{"formula": "K18Pr16Se3S32", "sg": "P2", "case": "gap: own, wavelength: 589, thickness: 500", "xc": "r2SCAN+rVV10 with independent particles and r2SCAN+rVV10's gap", "spread of the onset of absorption between polarisations [eV]": 1.68, "absorption coefficient at 589 nm [per μm]": 1.44, "limiting solar efficiency of a film 500 nm thick [%]": 15.6, "electronic permittivity by independent particles": 5.22}
{"formula": "GaN3", "sg": "I4/mcm, no. 140", "xc": "r2SCAN with independent particles and HSE06's gap", "spread of the onset of absorption between polarisations [eV]": 0.53, "electronic permittivity by independent particles": 5.85, "limiting solar efficiency of a film 500 nm thick [%]": 12.5, "absorption coefficient at 589 nm [per μm]": 2.44}
{"formula": "Ga3Ge2As3H4Cl4", "sg": "P3m1, no. 156", "xc": "r2SCAN with independent particles and HSE06's gap", "spread of the onset of absorption between polarisations [eV]": 2.82, "electronic permittivity by independent particles": 5.64, "limiting solar efficiency of a film 500 nm thick [%]": 29.3, "absorption coefficient at 589 nm [per μm]": 3.42}
{"formula": "DyTaN2Se", "sg": "P3m1, no. 156", "xc": "r2SCAN with independent particles and G0W0's gap", "spread of the onset of absorption between polarisations [eV]": 0.14, "electronic permittivity by independent particles": 8.77, "limiting solar efficiency of a film 500 nm thick [%]": 7.3, "absorption coefficient at 589 nm [per μm]": 0.00}
{"formula": "Cd3Ga2Si2As2P2S4", "sg": "P2, no. 3", "case": "gap: HSE06, wavelength: 532, thickness: 500", "xc": "r2SCAN with independent particles and HSE06's gap", "spread of the onset of absorption between polarisations [eV]": 0.27, "absorption coefficient at 532 nm [per μm]": 0.41, "limiting solar efficiency of a film 500 nm thick [%]": 13.0, "electronic permittivity by independent particles": 7.26}
{"formula": "ordered KTe0.5Se0.5", "sg": "P31m, no. 157", "xc": "r2SCAN with independent particles and HSE06's gap", "spread of the onset of absorption between polarisations [eV]": 0.10, "electronic permittivity by independent particles": 4.36, "limiting solar efficiency of a film 500 nm thick [%]": 2.8, "absorption coefficient at 589 nm [per μm]": 0.14}
{"formula": "orthorhombic CaHfO3", "sg": "Pnma, no. 62", "case": "gap: G0W0, wavelength: 589, thickness: 500", "xc": "r2SCAN with independent particles and G0W0's gap", "spread of the onset of absorption between polarisations [eV]": 0.12, "absorption coefficient at 589 nm [per μm]": 0.00, "limiting solar efficiency of a film 500 nm thick [%]": 0.0, "electronic permittivity by independent particles": 3.64, "Abbe number": 54.4}
{"formula": "zinc-blende BSb", "xc": "r2SCAN with independent particles and G0W0's gap", "spread of the onset of absorption between polarisations [eV]": 0.00, "electronic permittivity by independent particles": 9.87, "limiting solar efficiency of a film 500 nm thick [%]": 0.4, "absorption coefficient at 589 nm [per μm]": 0.00}
{"formula": "WSe2", "sg": "P-6m2, no. 187", "xc": "r2SCAN with independent particles and HSE06's gap", "spread of the onset of absorption between polarisations [eV]": 0.48, "electronic permittivity by independent particles": 11.01, "limiting solar efficiency of a film 500 nm thick [%]": 12.6, "absorption coefficient at 589 nm [per μm]": 0.00}
{"formula": "Cs2LiTaO4", "sg": "Pca2_1, no. 29", "case": "gap: HSE06, wavelength: 470, thickness: 500", "xc": "r2SCAN with independent particles and HSE06's gap", "spread of the onset of absorption between polarisations [eV]": 0.02, "absorption coefficient at 470 nm [per μm]": 0.00, "limiting solar efficiency of a film 500 nm thick [%]": 0.0, "electronic permittivity by independent particles": 3.13, "Abbe number": 45.2}
{"formula": "BaPrAuS3", "sg": "Cmcm, no. 63", "xc": "r2SCAN+rVV10 with independent particles and HSE06's gap", "spread of the onset of absorption between polarisations [eV]": 0.19, "electronic permittivity by independent particles": 6.56, "limiting solar efficiency of a film 500 nm thick [%]": 8.3, "absorption coefficient at 589 nm [per μm]": 0.00}
{"formula": "KCdCl3", "sg": "Pnma, no. 62", "case": "gap: HSE06, wavelength: 589, thickness: 500", "xc": "r2SCAN+rVV10 with independent particles and HSE06's gap", "spread of the onset of absorption between polarisations [eV]": 0.29, "absorption coefficient at 589 nm [per μm]": 0.00, "limiting solar efficiency of a film 500 nm thick [%]": 0.0, "electronic permittivity by independent particles": 3.10, "Abbe number": 40.3}